BaAg(CO3)2 (C2/c) was studied in r²SCAN, where its bulk over shear modulus equals 2.69, its longitudinal sound speed equals 4.28 km/s, its transverse sound speed equals 2.13 km/s, its mean sound speed equals 2.39 km/s, its Debye temperature equals 304 K and its minimum lattice thermal conductivity equals 0.86 W/(m K).

Ta<sub>3</sub>Ru<sub>2</sub> (P4/mmm) was studied in r²SCAN (remark: metallic, and in good metals electrons carry most of the heat), where its bulk over shear modulus equals 4.59, its longitudinal sound speed equals 4.60 km/s, its transverse sound speed equals 1.89 km/s, its mean sound speed equals 2.14 km/s, its Debye temperature equals 252 K and its minimum lattice thermal conductivity equals 0.73 W/(m K).